TM gives a neutral vacancy on the Zr sublattice (V$_\text{Zr}$) in intermetallic Zr$_2$TiNi$_9$ (P4/mmm) (cell size N$_{atoms}$ = 48) (remark: doubtful: the average over energy may be far from the value at the Fermi level itself, and can even change the other way) a density of states within about 0.4 eV of the Fermi energy of 0.644 states/eV per atom.
LDA gives Cu incorporated on the Pd sublattice (Cu$_\text{Pd}$) in PdNi$_4$AlP (palladium nickel aluminum phosphide) (P4/mmm) (1 of 4 replaced) a density of states within about 0.4 eV of the Fermi energy of 0.336 states/eV per atom.
PBEsol predicts that a neutral Al-on-Mg antisite defect (Al$_\text{Mg}$) (16-fold site) in intermetallic Mg$_5$Al$_9$ (R$\bar{3}$m) (cell size N$_{atoms}$ = 56) has a density of states within about 0.4 eV of the Fermi energy of 0.413 states/eV per atom.
PBEsol predicts that a neutral Nb-on-Mo antisite (site 3 of 3) in Nb6Mo5Pt (C2/m) (24-atom cell) has a density of states within about 0.4 eV of the Fermi energy of 0.617 states/eV per atom.
PBEsol gives S incorporated on the O sublattice (S$_\text{O}$) in Ba$_2$NiOsO$_6$ (barium nickel osmium oxide) (Fm$\bar{3}$m) (1 of 24 replaced) a density of states within about 0.4 eV of the Fermi energy of 0.544 states/eV per atom, a spin polarisation in the vicinity of the Fermi level of 24.50 %, a total spin moment per cell of 14.27 Bohr magnetons and a maximum spin magnetic moment on a single atom of 1.565 Bohr magnetons.
LDA predicts that intermetallic RuAl$_6$ (Cmcm) has a density of states within about 0.4 eV of the Fermi energy of 0.283 states/eV per atom.
SCAN+rVV10 gives ordered Hf$_{0.5}$Zr$_{0.5}$MoSi (Pmn2$_1$) a density of states within about 0.4 eV of the Fermi energy of 0.419 states/eV per atom.
MS-PBEl gives Se incorporated on the P sublattice (Se$_\text{P}$) in Mo$_3$P (molybdenum phosphide) (I$\bar{4}$2m) (25% Se doping) a density of states within about 0.4 eV of the Fermi energy of 0.706 states/eV per atom.
r2SCAN+D3(BJ) predicts that ordered TaMoS$_{1.5}$Se$_{2.5}$ (Cm) has a density of states within about 0.4 eV of the Fermi energy of 0.328 states/eV per atom.
optPBE-vdW gives Y$_4$GeBi$_2$Te (P2/m) a density of states within about 0.4 eV of the Fermi energy of 0.226 states/eV per atom.
PBEsol predicts that CrNi$_5$P (chromium nickel phosphide) (P4/mmm) has a density of states within about 0.4 eV of the Fermi energy of 0.851 states/eV per atom, a spin polarisation in the vicinity of the Fermi level of 61.25 % and a maximum spin magnetic moment on a single atom of 2.308 Bohr magnetons.
r2SCAN predicts that Hf$_3$TaNb$_3$C$_7$ (hafnium tantalum niobium carbide) (Cm) has a density of states within about 0.4 eV of the Fermi energy of 0.267 states/eV per atom.
HSE06 gives an isolated sheet of HfZrTaS$_6$ (hafnium zirconium tantalum sulfide) a density of states within about 0.4 eV of the Fermi energy of 0.245 states/eV per atom.
HSE06 gives a neutral Cu-on-Pt antisite defect (Cu$_\text{Pt}$) (next to 11 Cu and 1 Pt) in intermetallic Pt$_3$Cu$_8$ (C2/m) (cell size N$_{atoms}$ = 33) (remark: doubtful: the k-mesh, or the interpolation on it, may be too coarse) a density of states within about 0.4 eV of the Fermi energy of 0.220 states/eV per atom.
r2SCAN predicts that Ta$_{23}$TiAl$_6$C$_{18}$ (tantalum titanium aluminum carbide) (P31m) has a density of states within about 0.4 eV of the Fermi energy of 0.294 states/eV per atom.
optB88-vdW predicts that P incorporated on the Te sublattice (P$_\text{Te}$) in Pt$_2$Bi$_3$Te (platinum bismuth telluride) (P$\bar{3}$) (1 of 6 replaced) (remark: doubtful) has a density of states within about 0.4 eV of the Fermi energy of 0.504 states/eV per atom.
HISS predicts that a neutral vacancy on the Fe sublattice (V$_\text{Fe}$) in intermetallic ScFe$_4$Ga$_4$Al$_4$ (I4/mmm) (cell size N$_{atoms}$ = 26) has a density of states within about 0.4 eV of the Fermi energy of 0.262 states/eV per atom, a spin polarisation in the vicinity of the Fermi level of -21.43 %, a total spin moment per cell of 16.34 Bohr magnetons and a maximum spin magnetic moment on a single atom of 2.709 Bohr magnetons.
HSE06 predicts that intermetallic TiMoSn (I4/mmm) has a density of states within about 0.4 eV of the Fermi energy of 0.578 states/eV per atom.
LDA predicts that Pt incorporated on the Al sublattice (Pt$_\text{Al}$) (site 1 of 2) in D022 Al$_3$V (1 of 27 replaced) has a density of states within about 0.4 eV of the Fermi energy of 0.467 states/eV per atom.
rVV10 predicts that IrCo$_3$Te$_8$ (iridium cobalt telluride) (C2/m) has a density of states within about 0.4 eV of the Fermi energy of 0.677 states/eV per atom, an isotropic shear modulus μ (Hill approximation) of 22.84 GPa, an isotropic Young's modulus in the Voigt–Reuss–Hill (VRH) scheme of 59.91 GPa and a ν (Hill average) of 0.311.
PBEsol gives Nb3VCu8 (C2/m) (remark: doubtful: it relaxed to a cell whose proportions differ from the given one's by over 8%) a density of states within about 0.4 eV of the Fermi energy of 0.629 states/eV per atom and a mixing enthalpy with respect to Immm NbCu$_2$ and Immm VCu$_2$ of 0.064 meV atom⁻¹.
N12 predicts that Na incorporated on the Mg sublattice (Na$_\text{Mg}$) in AlB2-type MgB$_2$ (P6/mmm) (1 of 8 replaced) has a density of states within about 0.4 eV of the Fermi energy of 0.234 states/eV per atom.
HSE12s gives Na incorporated on the Al sublattice (Na$_\text{Al}$) (site 1 of 3) in intermetallic MoAl$_5$ (P6$_3$22) (1 of 40 replaced) a density of states within about 0.4 eV of the Fermi energy of 0.165 states/eV per atom.
r2SCAN predicts that CrIn$_2$Se$_4$ (chromium indium selenide) (Imma) has a density of states within about 0.4 eV of the Fermi energy of 0.294 states/eV per atom, a spin polarisation in the vicinity of the Fermi level of 43.45 % and a maximum spin magnetic moment on a single atom of 3.529 Bohr magnetons.